Simulation summary

GGA-PBE gives a neutral S interstitial in Hf2S (space group P63/mmc) (24-atom cell, S-rich) a defect formation enthalpy ΔHf of -1.00 eV.

Experiment gives Pd (fcc, Fm-3m) a mean surface energy of 2.1 J/m². revPBE predicts that the (111) facet of palladium (4.5 Å thick) (remark: doubtful: it includes the strain energy of another functional's geometry) has a γ_surf of 1.22 J m⁻².

GGA-PBE predicts that O replacing F in alpha-calcium difluoride (1 out of 16) has a lattice constant a of 5.520 angstrom, a mean distance between the dopant and its 4 nearest neighbours of 2.404 angstrom and a lattice volume change on a per-atom basis of 0.585 %.

LDA gives Sc₃AlInN₅ (space group Imm2) (remark: doubtful: it includes the strain energy of another functional's geometry) an enthalpy of mixing ΔH_mix from the Immm end members Sc₃In₂N₅ and Sc₃Al₂N₅ of 36.13 meV atom⁻¹.

HSE predicts that a sheet of In₂TeS has a theoretical electronic band gap of 2.26 eV.

GFN1-xTB (tight binding) gives Ti₂WMoS₈ (space group P3m1) (remark: doubtful: it relaxed to a cell whose proportions differ from the given one's by over 8%) a DOS within ~0.4 eV of EF of 0.407 states/eV per atom.

GGA-PBEsol gives the (112̄0) facet of 1T-platinum ditelluride (6.1 Å thick) a γ_surf of 0.81 J m⁻².

GGA-PBEsol gives Cl substituting for Te in In2CTe (space group R3m) (1 in 7) (remark: doubtful) a DOS within ~0.4 eV of EF of 0.151 states/eV per atom.

GGA-PBEsol predicts that the (112̄0) facet of germanium(II) sulfide (space group R3m) (7.5 Å thick) (remark: doubtful: the cells may differ in a second way, such as a distortion that only some of them made, so their differences needn't come from the stated change) has a γ_surf of 0.29 J m⁻².

GGA-PBE predicts that the (112̄0) facet of silver indium disulfide (space group R3̄m) (3.8 Å thick) has an ionization energy of 6.42 eV.

PBE+D3(BJ) predicts that As substituting for Se (next to 3 Ga) in In3GaTe2Se2 (space group P3m1) (1 in 8) has a lattice constant a of 4.121 angstrom, a unit-cell edge length c of 16.47 angstrom, a mean distance between the dopant and its 3 nearest neighbours of 2.523 angstrom and a lattice volume change on a per-atom basis of -1.232 %.

GGA-PBE predicts that the (110) surface of HfTiSi4 (space group F222) (4.3 Å film) has a mean nearest-neighbour (NN) spacing of 2.472 angstrom, a separation of the film's two opposite outermost atomic planes of 3.106 angstrom and a shortest nearest-neighbor distance of 2.405 angstrom.

SevenNet-l3i5 (machine-learned potential) gives FePd (space group R-3m) a ΔEf of -0.05 eV atom⁻¹.

HSE06@PBE predicts that a sheet of In₄Ga₂Se₅S (space group Cm) (number of layers: 2) (remark: doubtful) has an ionization energy of 6.08 eV.

r²SCAN gives Mg₃Zn₂CdO₆ (space group P31m) a lattice constant a of 5.746 angstrom, a unit-cell edge length c of 5.236 angstrom, a density ρ of 4.570 g/cm³, a mean nearest-neighbour (NN) spacing of 1.988 angstrom and a shortest nearest-neighbor distance of 1.960 angstrom.

PET-OMAD-S (machine-learned potential) predicts that SiSn (space group Pm) has a ΔEf of 0.15 eV atom⁻¹.

PBE+D3(BJ) gives InGaSeTe (space group R3m) an average volume per atom of 29.2 A^3/atom.

HSE06@PBE predicts that the (010) facet of Ga₃PAs₂ (space group Imm2) (18.0 Å thick) has a theoretical direct gap Eg,dir of 1.628 eV.

r²SCAN predicts that the (001) facet of Sr₂CuO₄ (space group I4/mmm) (12.2 Å thick) (remark: doubtful) has a WF of 3.81 eV.

GGA-PBEsol gives the (010) facet of AlBN₂ (space group Pmc2₁) (15.1 Å thick) (remark: doubtful: it includes the strain energy of another functional's geometry) a γ_surf of 2.92 J m⁻².

As measured, Ti (P63/mmc) has a work function of 4.33 eV (clean surface in vacuum). r²SCAN gives the (10-10) surface of Ti (space group P6/mmm) (9.0 Å film) a WF of 3.60 eV.

PET-MAD-S 1.6 (machine-learned potential) predicts that the (001) facet of ReSTe (space group F4̄3m) (15.1 Å thick) has a γ_surf of 0.59 J m⁻².

PET-OMat-S (machine-learned potential) gives a neutral S-site vacancy (site 6 of 8) in HgZn₃S₄ (space group P3m1) (relative to the pure elements, supercell of 48 atoms) (remark: doubtful) a defect formation enthalpy ΔHf of 3.48 eV.

As measured, GaSe (phase not stated) has a formation enthalpy of -38 kcal/mol, or -0.824 eV/atom (298 K). GGA-PBE gives gallium monoselenide (space group P6₃/mmc) a ΔEf of -0.38 eV atom⁻¹.